* cubic CdF$_2$(111) on a hexagonal MoSe$_2$(0001) substrate: r2SCAN+rVV10 work of interfacial separation 0.345 J/m2, minimum atom–atom distance between film and substrate 2.95 Å, dipole potential step across the interface 0.400 eV
* orthorhombic Cu$_3$Sn(100) on a rhombohedral InBO$_3$(10$\bar{1}$1) substrate: r2SCAN+rVV10 (remark: this method failed a lab check: work of separation) work of interfacial separation 0.860 J/m2
* rhombohedral TlBiS$_2$(10$\bar{1}$4) on a cubic PbSe(110) substrate: r2SCAN+rVV10 work of interfacial separation 0.500 J/m2, minimum atom–atom distance between film and substrate 2.88 Å, dipole potential step across the interface -0.206 eV
* B1 MgO(100) on a monoclinic SrBi$_2$O$_4$(100) substrate: r2SCAN+rVV10 work of interfacial separation 0.350 J/m2, minimum atom–atom distance between film and substrate 2.57 Å, dipole potential step across the interface 0.372 eV
* 1T-PtTe$_2$(0001) on a face-centered cubic Au(111) substrate: r2SCAN+rVV10 work of interfacial separation 1.07 J/m2, minimum atom–atom distance between film and substrate 2.74 Å, contact potential difference Φ(PtTe$_2$) − Φ(Au) -0.772 eV
* Im-3m Li(110) on P63/mmc Tm(10-10): r2SCAN+rVV10 work of interfacial separation 1.41 J/m2, minimum atom–atom distance between film and substrate 3.02 Å, contact potential difference Φ(Li) − Φ(Tm) -0.297 eV
* hexagonal TiSe(10$\bar{1}$0) on a tetragonal TiAl(101) substrate: r2SCAN+rVV10 work of interfacial separation 1.96 J/m2, minimum atom–atom distance between film and substrate 2.44 Å, contact potential difference Φ(TiSe) − Φ(TiAl) -0.468 eV
* orthorhombic SrSnO$_3$(001) on a cubic Ge(110) substrate, coincidence cell 2: r2SCAN+rVV10 work of interfacial separation 1.68 J/m2, minimum atom–atom distance between film and substrate 1.82 Å, dipole potential step across the interface -0.768 eV
* orthorhombic ZrPtGe(001) on a monoclinic Y$_2$SiO$_5$(10$\bar{1}$) substrate: r2SCAN+rVV10 (remark: this method failed a lab check: work of separation) work of interfacial separation 1.17 J/m2
* quartz-type AlAsO$_4$(0001) on a trigonal ZrS$_2$(0001) substrate: r2SCAN+rVV10 work of interfacial separation 0.319 J/m2, minimum atom–atom distance between film and substrate 2.44 Å, dipole potential step across the interface 0.646 eV
* tetragonal Nb$_3$Si(100) on a rhombohedral MoB$_2$(10$\bar{1}$1) substrate: r2SCAN+rVV10 work of interfacial separation 4.59 J/m2, minimum atom–atom distance between film and substrate 2.11 Å, contact potential difference Φ(Nb$_3$Si) − Φ(MoB$_2$) -1.53 eV
* cubic V$_3$Ge(100) on an orthorhombic Si$_2$CN$_4$(100) substrate: r2SCAN+rVV10 (remark: this method failed a lab check: work of separation) work of interfacial separation 2.39 J/m2
* orthorhombic Rh$_2$O$_3$(100) on a kesterite-type Cu$_2$ZnSnS$_4$(100) substrate, coincidence cell 2: r2SCAN+rVV10 work of interfacial separation 1.46 J/m2, minimum atom–atom distance between film and substrate 1.93 Å, dipole potential step across the interface 0.0387 eV
* cubic antiperovskite Sr$_3$BiN(100) on a scheelite-type SrZnF$_4$(001) substrate: r2SCAN+rVV10 work of interfacial separation 1.21 J/m2, minimum atom–atom distance between film and substrate 1.86 Å, dipole potential step across the interface -0.674 eV
* cubic LaTe(100) on an orthorhombic CdP$_2$(010) substrate: r2SCAN+rVV10 (remark: this method failed a lab check: work of separation) work of interfacial separation 1.10 J/m2
* monoclinic Sr$_2$B$_2$O$_5$(101) on a monoclinic Ag$_2$ZnSiO$_4$(010) substrate: r2SCAN+rVV10 work of interfacial separation 1.10 J/m2, minimum atom–atom distance between film and substrate 2.01 Å, dipole potential step across the interface -3.13 eV
* B1 NdSb(100) on a hexagonal Hf(0001) substrate, coincidence cell 2: r2SCAN+rVV10 work of interfacial separation 2.13 J/m2, minimum atom–atom distance between film and substrate 2.83 Å, contact potential difference Φ(NdSb) − Φ(Hf) -0.639 eV
* tetragonal AgInSe$_2$(110) on an orthorhombic Ca$_2$SiO$_4$(100) substrate: r2SCAN+rVV10 work of interfacial separation 0.756 J/m2, minimum atom–atom distance between film and substrate 2.19 Å, dipole potential step across the interface 2.93 eV
* P21/c Ca3WO6(10-1) on P-43m Cu3TaTe4(110): r2SCAN+rVV10 work of interfacial separation 0.967 J/m2, minimum atom–atom distance between film and substrate 2.05 Å, dipole potential step across the interface 0.301 eV
* P6/mmm SrPd5(0001) on F-43m AlP(110): r2SCAN+rVV10 (remark: this method failed a lab check: work of separation) work of interfacial separation 2.51 J/m2
* monoclinic Zn$_2$V$_2$O$_7$(110) on a β-ZrMo$_2$O$_8$(11$\bar{1}$) substrate: r2SCAN+rVV10 work of interfacial separation 1.49 J/m2, minimum atom–atom distance between film and substrate 1.99 Å, dipole potential step across the interface -0.256 eV
* F-43m ZnTe(100) on P4/nmm SnO(001): r2SCAN+rVV10 work of interfacial separation 0.247 J/m2, minimum atom–atom distance between film and substrate 2.86 Å, dipole potential step across the interface 0.948 eV
* face-centered cubic Al(100) on an orthorhombic ScSi(010) substrate: r2SCAN+rVV10 work of interfacial separation 1.80 J/m2, minimum atom–atom distance between film and substrate 2.62 Å, contact potential difference Φ(Al) − Φ(ScSi) 1.71 eV
* orthorhombic FeAl$_6$(001) on an orthorhombic InGaN$_2$(010) [wurtzite (10-10)] substrate: r2SCAN+rVV10 (remark: this method failed a lab check: work of separation) work of interfacial separation 2.47 J/m2